{"compound": "(001)-oriented ferroelectric KNbO3 film (P4mm) sandwiched between short-circuited rhodium-terminated RhAl(001) electrodes", "system": "NbO2-terminated bottom, KO-terminated top, 16 cation monolayers, CsCl-prototype RhAl electrodes strained to match the film, abrupt single-domain supercell, polarization pointing toward the top electrode, plane 1 at the interface the polarization points away from", "method": "r2SCAN+rVV10", "remark": "not checked against measurements; the electrode is strained by up to 5.6%", "cation ⟨q_Bader⟩ in cation layer 13 [e]": 2.85, "cation ⟨q_Bader⟩ in cation layer 14 [e]": 0.83, "cation ⟨q_Bader⟩ in cation layer 15 [e]": 2.80, "cation ⟨q_Bader⟩ in cation layer 16 [e]": 0.78}
{"compound": "shorted PbZr0.5Ti0.5O3-based FeCAP (P4mm phase, (001) orientation) with Ag(001) electrodes", "system": "16 cation planes thick, ending in (Zr,Ti)O2 below and PbO above, ordered alloy, fcc Ag strained to fit the film, single domain, polarized toward the top interface, planes counted from the interface that the polarization points away from", "method": "r2SCAN+rVV10", "remark": "not checked against measurements", "cation ⟨q_Bader⟩ in cation layer 13 [e]": 2.46, "cation ⟨q_Bader⟩ in cation layer 14 [e]": 1.40, "cation ⟨q_Bader⟩ in cation layer 15 [e]": 2.45, "cation ⟨q_Bader⟩ in cation layer 16 [e]": 0.99}